Calculated properties

Crystal  Symmetry  Theory  Calculated Eg^dir [eV]
Ga3AlP2SbAs  P1, no. 1  HSE06  1.044
C48H20Cl4  P-1, no. 2  LDA  2.083